Task: estimate the r2SCAN result for an N DB (backed by 2 Si) near the Si(110)/nitrided SiO2 interface (0.3 Å into the amorphous SiO2 from interface 2, total charge 0, reaction: N-H + H′2 → N-H′ + HH′) (remark: one path at one site in one model; the same calculation in HSE06 missed its lab check).
Answer: reactant-state energy measured from the neutral passivated site and a gas-phase H2 molecule at infinite separation 0.29 eV, relative energy of the transition structure (zero: neutral passivated defect alone + gaseous H2) 3.53 eV and ΔE of the final state (reference: passivated site alone at q = 0 and free H2) 0.29 eV

Q: What does HSE06+D3(BJ) give for an O dangling bond (one Al back-bond) near the a-Al2O3/1L-WSe2 interface (1.1 Å into the amorphous Al2O3 from interface 2, total charge 0, reaction: O-H + H′2 → O-H′ + HH′) (remark: one path at one site in one model; not checked against measurements)?
A: The reactant-state energy measured from the neutral passivated site and a gas-phase H2 molecule at infinite separation is -0.13 eV, the relative energy of the transition structure (zero: neutral passivated defect alone + gaseous H2) is 1.65 eV and the ΔE of the final state (reference: passivated site alone at q = 0 and free H2) is -0.13 eV.